Q: What does r2SCAN+U give for KNaFeAlO₄ in P4₁?
A: The in-plane strain ε at the optimal symmetry-retaining epitaxial match with sapphire(0001) is 1.9 %, the MCIA on α-Al₂O₃(0001) (mismatch ≤ 2%) is 59 Å², the lattice mismatch strain with Si(001) for the best simple match that retains symmetry is 1.9 % and the lattice-mismatch strain for the best simple fit to an α-Al2O3(0001) substrate is 1.9 %.